Computed values

[r2SCAN (VASP)] ruthenium (space group No. 225), Mg substituting for Ru at an intrinsic stacking fault (ISF) on (111), vs. its position in the bulk host (remark: not checked against measurements; the reference site may not be converged): site energy ΔE in a hexagonal (ABA) stacking environment, 1.1 Å from the central plane of the planar defect = 0.405 eV, E_site at d = 3.2 Å from the fault center (cubic layer) = 0.069 eV, E_site at d = 5.4 Å from the fault center (cubic layer) = -0.113 eV, E_site at d = 9.8 Å from the fault center (cubic layer) = -0.035 eV
[HSE06-D3(BJ)//r2SCAN+rVV10] bare bixbyite Y2O3(111), reaction Y* + Htfac(g) → Y(tfac)* + H* (on O) (tfac = trifluoroacetylacetonate) at a top Y atom (originally bonded to 5 O), 1.94 nm² cell (remark: not checked against measurements; a state may be metastable): reaction energy of the ligand's uptake = -3.34 eV
[r2SCAN meta-GGA] interstitial Cl in amorphous InGaZnO4 (cooled at 270 K/ps), Fermi level at the conduction band minimum, against ½Cl2 (remark: a learned potential made the glass; not checked against measurements): standard deviation of the site-dependent formation energy for the charge state q = -1 = 0.46 eV
[r2SCAN molecular dynamics] Si0.5Ge0.5(100)-(2×1), with one H on each dimer atom, then modified (added HF: 0.8 per nm²), recoil ejection of F from the surface, kick along the outward normal to the F atom, which has 1 F-Si bond to the surface and lies 0.76 Å below the highest atom, 1.22 nm² cell at 0 K (remark: not checked against measurements): threshold energy for recoil ejection = 8.11 eV, ratio of the recoil energy threshold to the removal energy with atoms held fixed = 1.36
[DFT (PBEsol)] Zn/Ti co-substituted wurtzite AlN with cation-site fractions of 16.7% Zn and 16.7% Ti, (0001) film, -1% biaxial strain, one Al32Zn8Ti8N48 SQS, single-domain (remark: not checked against measurements): piezoelectric tensor component e33 = 1.42 C/m², piezoelectric tensor component e31 = -0.64 C/m², piezoelectric tensor component e15 = -0.32 C/m², piezoelectric modulus e31,f of a laterally clamped film = -1.22 C/m²
[ωB97M-V//ωB97X-D3(BJ)] gaseous MeNH2, name: methylamine: E(cation, optimized) − E(cation, neutral geometry) = -0.68 eV
[r2SCAN+rVV10] yttrium and titanium co-doped monoclinic ZrO2 (P21/c) on 12.5% and 6.25% of cation sites respectively, with 3.12% of O sites vacant for charge compensation, no applied stress, one SQS realization with cell contents Zr26Y4Ti2O62: lattice angle β = 99.1 degrees, unit-cell volume per cation site = 35.32 Å^3
[B2GP-PLYP-D3(BJ)//ωB97X-D3(BJ)] gaseous Bi(vinyl), name: vinylbismuth (remark: not checked against measurements): VIE = 7.39 eV, adiabatic ionization energy (AIE) = 7.38 eV, vertical electron affinity (VEA) = 1.07 eV, AEA = 1.14 eV, VDE of the anion = 1.13 eV
[r2SCAN-D4//ωB97X-D3(BJ)] bimolecular gas-phase exchange Ni(CH2CHCH2)2 + AlH3 → NiH(CH2CHCH2) + AlH2(CH2CHCH2) (remark: not checked against measurements): enthalpy of the singlet transition state for step 2 of 2 relative to the separated reactants at 298 K = -105.8 kJ/mol
[r2SCAN+rVV10] a-SiO2 with a surface OH coverage of 4.1 per nm², reaction O-H* + ZrCl4 → O-ZrCl3* + HCl at a full inhibitor layer of (dimethylamino)trimethylsilane (bound by SiMe3(NMe2) + H* → SiC3H9* + C2H7N; 2.8 per nm²), 1.45 nm² of surface per supercell (remark: one patch of a glass that a learned potential made; the slab has a lower form): q_Bader of the reacting O atom at the transition state = -1.47 e, q_Bader of the reacting H atom at the transition state = 0.46 e, q_Bader of the reacting Zr atom at the transition state = 2.50 e, q_Bader of the reacting Cl atom at the transition state = -0.49 e
[ωB97M-V//ωB97X-D3(BJ)] HfCl3(NH2)⁻(g) → HfCl3⁻(g) + NH2(g) (remark: not checked against measurements): fragmentation energy at 0 K = 4.00 eV
[r2SCAN + T-matrix and Boltzmann transport] beta-gallium oxide, Zn_{Ga}, tetrahedrally coordinated Ga site, q = -1, without scattering by free carriers, orientation-averaged (remark: this method missed its lab check on dopants that give free carriers; the defect's scattering is probably a little low): defect concentration for a 10% reduction in lattice thermal conductivity at 300 K = 2.1e+20 cm^-3